ZrTe2 (#164) by LDA+SOC -> electronic DOS in a window of about ±0.2 eV centered on the Fermi energy 0.357 states/eV per atom, ⟨v_F⟩ 5.075 10⁵ m/s
TaNbC (#156), +3% strain applied along the [0001] axis by DFT-PBE -> mean atomic volume 14.3 Å³/atom